compound & space group & system & theory & remark & result \\
\hline
Zn2SnO4 (P4122) with Si on 6.25% of the Zn sites (1.5×10²¹ cm⁻³) & - & periodic array of neutral dopants, site beside 4 O, at the undoped r2SCAN lattice, site symmetry 2, no spin-orbit coupling & LAK on r²SCAN geometries & not checked against measurements; another form is close in energy, and other methods may prefer it & E_F − E_CBM 1.866 eV \\
dissociation step *COOH → *CO + *OH on the (100) facet of HfN terminated by both Hf and N & - & - & harmonic transition-state theory on rev-vdW-DF2 & this method missed its lab check on barriers & log10 of the forward rate coefficient in s⁻¹ at 200 °C 8.5; log10 of the forward rate coefficient in s⁻¹ at 300 °C 9.2; log10 of the forward rate coefficient in s⁻¹ at 400 °C 9.7; log10 of the reverse reaction rate per site in s⁻¹ at unit coverages and 300 °C 0.8 \\
RhCl3 adsorbed on Rh(111) precovered with 9.9 CO per nm² & - & 1.01 nm² cell & optB88-vdW//rev-vdW-DF2 & the same calculation in rev-vdW-DF2 missed its lab check on clean surfaces; an adsorbed state may be short-lived; it may split as it lands & change in E_ads with respect to the pristine surface (positive = less strongly bound) 3.18 eV \\
bare (111)-oriented platinum surface & - & As atom (bonded to 3 Pt of the surface) of reacted AsH3 (split into As (on Pt) and 3 × H (on Pt)), adsorbed at an areal density of 0.94/nm² & PBEsol ΔSCF on r²SCAN+rVV10 geometries & not checked against measurements; other products may be lower & As 3d5/2 BE shift from As with 3 bonded H neighbors in AsH3 vapor (WF of the adsorbate-free surface added) -1.94 eV \\
the reaction HCOOH* → HCO* + OH* on Ru(0001) precovered with 2.5 acac per nm² & - & 1.59 nm² cell, acac: acetylacetonate & RPBE//rev-vdW-DF2 & the reactant is unbound in this method, so this means little; the top lies below the separated reactants or products & activation energy from the adsorbed reactant -0.07 eV \\
Si₂Ge-back-bonded Ge dangling bond near the interface of SiO2 with strain-free Si0.75Ge0.25(001) & - & 1.4 Å into the Si0.75Ge0.25 from interface 1, total charge 0, reaction: Ge• + HF → Ge-F + H & r²SCAN+rVV10 & one path at one site in one model; not checked against measurements & total-energy change from separated reactants to separated products 1.25 eV \\
hydroxylated α-cristobalite SiO2(101) with 4.9 single silanols per nm² & - & reaction O-Cu(acac)* + N2H4 → O-Cu(NHNH2)* + Hacac (co-reactant's ligand exchange; following O-H* + Cu(acac)2 → O-Cu(acac)* + Hacac; the grafted Cu is bonded to one O of the surface), in-plane supercell area 1.63 nm² & HSE06-D3(BJ)//r²SCAN+rVV10 & not checked against measurements & binding energy before reaction (negative if bound) -1.35 eV; overall reaction energy, from separated reactants to separated products 0.50 eV; reaction energy ΔE, separated reactants → separated products, at the most favorable site found 0.36 eV; energy of reaction from isolated reactants to adsorbed products, before any product desorbs 0.36 eV; E_des (product) 0.14 eV \\
bulk solid Cu2O & Pn-3m & etch reaction 1/2 Cu2O(s) + CF3COOH(g) → Cu(CF3COO)(g) + 0.5 H2O(g) & RPBE//r²SCAN+rVV10 & only r2SCAN+rVV10 has a lab check's verdict & ΔE_overall per atom removed 1.61 eV \\
InGaZnO4 & P2/m & Al on Zn's site next to a vacancy of Ga, with its cations ordered, net spin 1 μB at charge +1 and 0 μB at charge 0 & r2SCAN & one charge is never the lowest (negative U); the spin is unsure; such barriers missed their lab check, and real ones can be far lower & classical electron capture barrier at charge +1 from the configuration coordinate diagram 0.01 eV \\
hydroxylated m-ZrO2(001) (7.5 bridging OH nm⁻²) & - & reaction O-AlMeCl* + H2O → O-AlCl(OH)* + CH4 (co-reactant's ligand exchange; following O-H* + AlMe2Cl → O-AlMeCl* + CH4; the grafted Al is bonded to two O and one OH of the surface), A_cell = 1.07 nm² & rev-vdW-DF2//r²SCAN+rVV10 & r2SCAN+rVV10 missed its lab check on barriers; a higher saddle may lie on the way; the barrier may be largely the molecule's release from another site & reaction barrier with respect to the adsorbed initial state 1.05 eV; ΔE‡ relative to separated reactants 0.13 eV; reverse activation energy relative to the adsorbed products 1.86 eV \\
O vacancy near an interface of the Al2O3/SiO2/Si(001) stack & - & 0.0 Å deep in a-SiO2 on the lower Si(001) face, interface 4, 2 Si neighbours & HSE06 & one site in one model; shallow levels aren't counted & single stable charge state over the full range of E_F in the Si gap 0.00 e \\
Hf0.5Zr0.5O2:Ca (Pca2₁, 6.25% cation-site substitution, 3.12% of O sites vacant for charge balance) & - & in-plane cell vectors of the polar phase's (111) plane scaled by -2% biaxial strain, own orientation of lowest energy, one special quasi-random Hf15Zr15Ca2O62 cell & r2SCAN & not checked against measurements & smallest pseudocubic lattice constant 5.025 Å; intermediate pseudocubic lattice parameter 5.094 Å; longest cell edge in the pseudocubic setting 5.226 Å \\
4H-SiC (space group P6₃mc) in which Tl replaces 2.78% of the C atoms (1.3×10²¹ cm⁻³) & - & neutral dopants periodically arranged on hexagonal sites (4 Si neighbors, symmetry 3m), undoped lattice constants from r2SCAN, SOC omitted & LAK on r²SCAN geometries & not checked against measurements & calculated bandgap of the undoped material 3.008 eV \\
CuAl2 (copper dialuminide) & I4/mcm, No. 140 & substitutional Mn-Mn pair on Cu sites, θ structure, 96-site cell, d = 4.31 Å (ideal site spacing 4.24 Å), 2 host atoms neighbouring both, moments antiparallel & r2SCAN & not checked against measurements; the functionals find different magnetic states & energy of another magnetic state above this one, with parallel moments 0.044 eV \\
amorphous In-Ga-Zn oxide (In:Ga:Zn = 4:1:1) & - & Zn atom (bonded to 4 O; 3.67 Å from the defect) at an O vacancy holding one H (charge -1; as H on metal; the missing O was bonded to 3 In; nearest metals In at 2.0 Å, In at 2.1 Å, In at 2.3 Å, In at 3.1 Å and In at 3.3 Å) & r2SCAN & not checked against measurements; a learned potential made the glass; metals trap two of the electrons, and in HSE06 such forms are almost never as stable as charge +1; includes a lasting rearrangement of the glass; without the cell's charged background, about 0.2 eV higher per unit of positive charge; with the core hole its sign may differ & Zn 1s binding energy shift without final-state effects, relative to the Zn average in the defect-free film -0.07 eV; ΔE_B(Zn 1s, initial state) with respect to the same site in the defect-free cell -0.20 eV \\
an S vacancy with added Cl near the interface of amorphous HfO2 on monolayer WS2 & - & 1.5 Å into the monolayer WS2 from interface 1 & TASK & one site in one model; includes a wider rearrangement of the stack; its depth differs with its charge; the same calculation in HSE06 missed its lab check & Fermi level at the +1/-1 charge-state crossover, relative to the monolayer WS2 VBM 1.41 eV; Fermi level at the -1/-2 charge-state crossover, relative to the monolayer WS2 VBM 1.53 eV \\
short-circuited IrAl/PbZr0.5Ti0.5O3/IrAl (001) heterostructure with Ir-terminated IrAl and with PbZr0.5Ti0.5O3 in the tetragonal P4mm phase & - & 17 cation planes thick, ending in (Zr,Ti)O2, ordered alloy, CsCl-type IrAl strained to fit the film, abrupt single-domain model, planes counted from the interface that the polarization points away from & r²SCAN+rVV10 & not checked against measurements; the electrode is strained by up to 5.7% & mean Bader charge per cation in cation plane 13 2.46 e; mean Bader charge per cation in cation plane 14 1.40 e; mean Bader charge per cation in cation plane 15 2.46 e; mean Bader charge per cation in cation plane 16 1.40 e; mean Bader charge per cation in cation plane 17 2.17 e \\
hexagonal La2O3 & P-3m1 & Fe on La's site, charge +1, spin 3, about Cs symmetry, nucleus: La with 7 O at 2.33 to 2.71 Å, 3.38 Å from the atom with the most spin & HSE06 & - & Voronoi spin population of the atom 0.000 electrons; site-projected net spin of p character (PAW sphere) 0.001 electrons; d contribution to the site's PAW-sphere spin magnetisation -0.002 electrons \\
perovskite SrTiO3 with 4 Ca for Sr in 8 formula units & - & one quasi-random cell, (111) film clamped to the lattice of SrRuO3, space group P1, pseudocubic axes a ≤ b ≤ c & PBEsol on r²SCAN+rVV10 geometries & not checked against measurements & average BEC of Sr along a 2.48 e; avg. Sr Born effective charge (BEC, bb component) 2.54 e; ⟨Z*_cc⟩ of Sr 2.65 e; average BEC of Ca along a 2.58 e; avg. Ca Born effective charge (BEC, bb component) 2.53 e; ⟨Z*_cc⟩ of Ca 2.49 e \\
O2_i molecule in a-In-Ga-Zn-O at an In:Ga:Zn atomic ratio of 1:1:2 & - & mean over sites beside voids & r²SCAN + transition-state theory & a learned potential made the glass; not checked against measurements; it may sooner change its charge at most sites; a lower hop is often missed; one hop doesn't show how mobile it is & log10 rate of the lowest-barrier O2 diffusion hop, in s⁻¹, charge state 0, T = 100 °C -10.2; log10 rate of the lowest-barrier O2 diffusion hop, in s⁻¹, charge state 0, T = 250 °C -3.8; log10 rate of the lowest-barrier O2 diffusion hop, in s⁻¹, charge state 0, T = 400 °C -0.2 \\
elementary step SiCH3* → CH3* + Si* over the Ti5Si3(0001) facet terminated by both silicon and titanium & - & - & harmonic transition-state theory on optB88-vdW//rev-vdW-DF2 & the same calculation in rev-vdW-DF2 missed its lab check on barriers; the program warned about an electronic state; the barrier may be too low, as DFT didn't follow the whole path & log10 of the forward rate coefficient in s⁻¹ at 200 °C 2.8; log10 of the forward rate coefficient in s⁻¹ at 300 °C 4.7; log10 of the forward rate coefficient in s⁻¹ at 400 °C 6.0; log10 of the reverse reaction rate per site in s⁻¹ at unit coverages and 300 °C 0.2 \\
HfB2 (hafnium diboride) & P6/mmm, No. 191 & manganese diffusion via vacancies, substitutional on the Hf site, paired with V_Hf & optB86b-vdW on r²SCAN geometries & the same calculation in r2SCAN missed its lab check; may not be converged with the cell's size & diffusion activation energy at constant vacancy concentration 5.26 eV \\
addition of neutral H3PO4 to [ReO3(OH)(H2O)] yielding [ReO3(H2PO4)(H2O)2] in aqueous medium & - & ligand, in any protonation state: phosphate & ωB97M-V/SMD//B3LYP-D4 with no outer waters & not checked against measurements, and ωB97M-V/SMD's mean absolute error on binding constants is 9.3 log units & log K at 25 °C -1.3; ΔG° of reaction at 25 °C 7.5 kJ mol⁻¹ \\
one hydrogen atom introduced into the amorphous Cu60Zr40 structure & - & energetically most favourable site in one cell, with zirconium neighbours 2.05, 2.06, 2.13 and 2.15 Å away, ZPVE omitted & PBEsol on rescaled r²SCAN geometries & the same calculation in r2SCAN missed its lab check on diffusion barriers; a learned potential made the glass & energy of solution per solute atom at the most favorable site with respect to gas-phase H2 -0.98 eV \\
cubic yttria & - & F_O–Hf_Y complex, charge -2, spin 1, on the Y site with 6 O at a mean 2.28 Å, about C1 symmetry, nucleus: Y with 6 O at 2.23 to 2.39 Å, 3.8 Å from the atom with the most spin & HSE06 & hardly checked against measurements for such a metal; the orbital term is left out, and may be large; the isotropic part lacks core polarization & yttrium-89 principal hyperfine coupling closest to zero -9.80 MHz; ⁸⁹Y hyperfine A-tensor eigenvalue of second-largest magnitude -10.3 MHz; ⁸⁹Y hyperfine A-tensor eigenvalue of largest magnitude -14.4 MHz \\
amorphous oxide of Ga and Zn in the atomic ratio 5:1 & - & O atom (bonded to 2 Ga and 1 Zn; 2.94 Å from the defect) at an O vacancy (charge 0; the missing O was bonded to 2 Ga and 1 Zn; nearest metals Ga at 1.6 Å, Ga at 1.7 Å, Zn at 2.6 Å, Ga at 3.0 Å and Ga at 3.3 Å) & HSE06 on r²SCAN geometries & such values missed their lab check; a learned potential made the glass & C_Q(¹⁷O) 5.07 MHz \\
the reaction MoF6* + SiI3* → MoF5* + SiFI3* on Si-terminated hexagonal MoSi2(10-11) & - & - & RPBE//rev-vdW-DF2 & this method puts whole depositions too far uphill; the surface itself rearranges; an adsorbate has partly split & reaction energy E_rxn, non-interacting separate adsorbates -0.14 eV \\
zinc-blende CdTe & F-43m & Ti on Cd's site, in its lowest form at each charge & HSE06 & not checked against measurements & change in defect formation energy at -1.5% volumetric strain under hydrostatic deformation, charge state 0 -5 meV; change in defect formation energy at +1.5% volumetric strain under hydrostatic deformation, charge state 0 4 meV; strain-induced change in formation energy of the defect in charge state 0, most favourable orientation, (001) biaxial strain of -2% -8 meV; strain-induced change in formation energy of the defect in charge state 0, most favourable orientation, (001) biaxial strain of +2% 1 meV; E_form(ε = -1%) − E_form(ε = 0), uniaxial σ ∥ [110], q = 0, lowest-energy orientation -2 meV; E_form(ε = +1%) − E_form(ε = 0), uniaxial σ ∥ [110], q = 0, lowest-energy orientation 1 meV \\
amorphous Ga-Zn oxide (Ga:Zn = 1:5) & - & Zn atom (bonded to 4 O; to 5 O without the defect; 3.20 Å from the defect) at an O vacancy holding two H (charge 0; as two H on metals; the missing O was bonded to 1 Ga and 3 Zn; nearest metals Ga at 1.8 Å, Zn at 2.0 Å, Zn at 2.7 Å, Zn at 2.8 Å and Zn at 3.1 Å) & r2SCAN & not checked against measurements; a learned potential made the glass; with the core hole its sign may differ & Zn 1s binding energy shift without final-state effects, relative to the Zn average in the defect-free film -0.04 eV; ΔE_B(Zn 1s, initial state) with respect to the same site in the defect-free cell 0.02 eV \\
intermediate of the Al(OH)2(H2O)-NH2 + HBr reaction (AlN cluster model, Al–N cleavage, in water) & - & 3 further explicit waters, etchant at 1 mol/L, its parts already together, a path on which the metal first binds the new group; at this point: with the bond whole and a new group other than water on the metal & ωB97M-V/SMD//B3LYP-D4 & - & Wiberg bond index of the Al–N bond to the leaving group 0.40; q_IAO(central Al) 1.38 e; IAO charge q(N) of the leaving atom -0.82 e; new-bond Al–Br Wiberg index 0.53 \\
silver at the coincidence-lattice interface of ruthenium (0001) with the nitrogen-terminated (111) face of TiN & - & interfacial solute density of one atom per 1.01 nm², 16:13 surface cells in coincidence at 13.9°, TiN side strained by 0.3% and 0.3% & r2SCAN & not checked against measurements; an idealized interface, with no sites tried inside the TiN & fracture-surface segregation energy of a solute from a substitutional site in bulk Ru to the TiN fracture surface, negative if bound -1.62 eV \\
[Cu(C2H4NO2)3]- (solvent: water) & - & square pyramidal, doublet, ligand bound by 3 amine N and 2 carboxyl O; ligand, in any protonation state: glycinate & B3LYP-D4/C-PCM with 12 explicit outer waters & - & d_av(Cu–N_amine) 2.035 Å; avg. d(Cu–O_carboxyl) 2.149 Å; number of hydrogen bonds donated to outer-sphere water molecules 2; total number of HBs accepted from the outer solvating waters 9 \\